First-principles data

r2SCAN+rVV10 predicts that Cs<sub>4</sub>Pm<sub>3</sub>TmS<sub>8</sub> in R-3m, no. 166 has a mean electron effective mass of 0.53 electron masses. r²SCAN gives LaZnIn4 in P21/m a unscreened plasma energy of free electrons of 4.90 eV, a least unscreened plasma energy over polarisations of 4.79 eV, a lowest plasmon of 11.55 eV, a plasmonic quality −ε1/ε2 at 633 nm of 0.48, a sunlight absorbed by an opaque piece of 28 % and a daylight through a 10 nm film of 17 %. HSE06 predicts that Gd<sub>3</sub>Sc<sub>5</sub>O<sub>12</sub> in Ia-3d, no. 230 has a calculated least direct gap of 5.57 eV. r²SCAN predicts that CaZn<sub>2</sub>Ti<sub>2</sub>O<sub>7</sub> in Imm2, no. 44 has an electrons per atom (filled shells, Zn 3d) of 9.9, a band centre from the valence band top (filled shells, Zn 3d) of -4.71 eV, an electrons per atom (filled shells, Ti 3d) of 2.0, a band centre from the valence band top (filled shells, Ti 3d) of -3.36 eV, an electrons per atom (filled shells, O 2p) of 5.1 and a band centre from the valence band top (filled shells, O 2p) of -2.63 eV. r2SCAN shifted to the HSE06 gap + SOC predicts that BiAlS3 in P21/c has a refractive index at 589 nm (perpendicular to the ab plane) of 2.93, a refractive index at 589 nm (along b) of 3.17 and a refractive index at 589 nm (along a) of 3.40. r2SCAN+U gives PbMnO(BO<sub>3</sub>) in Pnma, no. 62 a Curie temperature of 73 K, a mean field temperature of 131 K, a Curie Weiss temperature of 131 K, a magnon bandwidth of 35 meV, a spin wave stiffness of 39 meV Å² and an exchange stiffness of 0.71 pJ/m. r2SCAN+rVV10 shifted to the HSE06 gap gives C<sub>8</sub>H<sub>16</sub>N<sub>2</sub>O<sub>6</sub>S in C2/c, no. 15 a refractive index at long wavelengths of 1.72, an electronic permittivity of 2.95, a refractive index at 589 nm of 1.76, a birefringence at long wavelengths of 0.293, a birefringence at 589 nm of 0.346 and a Abbe number of 22. HSE06 gives SrAu<sub>2</sub>SiTe<sub>4</sub> in I222, no. 23 a calculated least direct gap of 0.47 eV, a calculated band gap with spin-orbit coupling of 0.45 eV and a calculated least direct gap with spin-orbit coupling of 0.45 eV. HSE06 gives CsSrRuCl6 in P312 a calculated band gap of 2.25 eV. r²SCAN gives La3CuO6 in Cmc21 a mean Bader basin volume (La) of 18.8 Å³, a mean Bader basin volume (Cu) of 11.3 Å³ and a mean Bader basin volume (O) of 15.1 Å³. r²SCAN gives GdY<sub>2</sub>Mg<sub>3</sub>Ru<sub>2</sub>Pt in Amm2, no. 38 a net magnetic moment of 0.00 μB per atom. r2SCAN+U gives BaCo2F6 in P-31m an effective density of valence states at 300 K of 1.4e+21 per cm³, a distance to the next valence band of its spin of 0.00 eV and a distance to the valence top of the other spin of 0.69 eV.